H* + MoBr2* → HBr* + MoBr* on Si-terminated tetragonal MoSi2(112) by harmonic transition-state theory on rev-vdW-DF2 (remark: this method missed its lab check on barriers) -> log10(kf/s⁻¹) at 200 °C, per site at unit coverages -6.6, log10(kf/s⁻¹) at 300 °C, per site at unit coverages -3.1, log10(kf/s⁻¹) at 400 °C, per site at unit coverages -0.7, log10 of the site-normalized backward rate constant in s⁻¹ at unit coverages, 300 °C 10.8
reaction Ti(N(CH3)2)2(HCl)(NH)Cl* → Ti(N(CH3)2)2(NH)Cl* + HCl* on N/Ti-terminated TiN(100) by r2SCAN+rVV10//rev-vdW-DF2 (remark: the same calculation in rev-vdW-DF2 missed its lab check; freeing the products takes more than this barrier; only an estimate, as no saddle converged; a reactant or product has no intact minimum) -> forward barrier Ea,fwd, referenced to the adsorbed reactant 0.25 eV
MgO [Fm-3m], recoiling O atom, bonded to 6 Mg, 184-atom cell at 0 K, kicked about 3° off [111], 53° from pointing at a bonded neighbour, on a line that passes 0.2 Å from the Mg atom 3.6 Å ahead by r2SCAN molecular dynamics -> maximum displacement of the primary knock-on atom after a recoil of 11.9 eV 1.64 Å, maximum displacement of the primary knock-on atom after a recoil of 14.3 eV 1.84 Å, maximum displacement of the primary knock-on atom after a recoil of 17.2 eV 2.01 Å, maximum displacement of the primary knock-on atom after a recoil of 20.6 eV 2.19 Å, maximum displacement of the primary knock-on atom after a recoil of 24.8 eV 2.34 Å, maximum displacement of the primary knock-on atom after a recoil of 29.7 eV 2.45 Å
gas-phase reaction Al(CH3CH(CH3)O)(C2H5)2 → Al(CH3CH(CH3)O)(C2H5)(CH2) + CH3 by rev-vdW-DF2//PBE0-D3(BJ) (remark: not checked against measurements) -> molar enthalpy of reaction at 298 K 341.5 kJ mol⁻¹